First-principles data

Task: estimate the GGA-PBE result for orthorhombic BaO4Sc2 in Cmcm, No. 63.
Answer: density 5.04 g/cm^3, decomposition energy ΔE_d (compound minus competing phases) 85 meV per atom and crystal binding energy relative to isolated atoms 6.45 eV per atom

Q: What does r²SCAN give for monoclinic FeLaO6Re in C2/c, No. 15?
A: The density is 6.84 g/cm^3, the crystal binding energy relative to isolated atoms is 5.96 eV per atom and the DOS at E_F is 0.195 per eV per atom.

Q: What does r2SCAN+rVV10 give for orthorhombic F4H2Mg in Fdd2, No. 43?
A: The density is 2.79 g/cm^3, the decomposition energy ΔE_d (compound minus competing phases) is 18 meV per atom and the crystal binding energy relative to isolated atoms is 4.03 eV per atom.

Q: What does r²SCAN give for hexagonal molybdic anhydride (MoO3) in P6_3, No. 173?
A: The density is 4.89 g/cm^3, the decomposition energy ΔE_d (compound minus competing phases) is 52 meV per atom and the crystal binding energy relative to isolated atoms is 5.56 eV per atom.
Experimentally, MoO3 (Pnma) has a density of 4.69 g/cm³ (298 K). Experimentally, MoO3 (orthorhombic, Pnma) has a cohesive energy of 2136 kJ/mol (atomization energy at 0 K).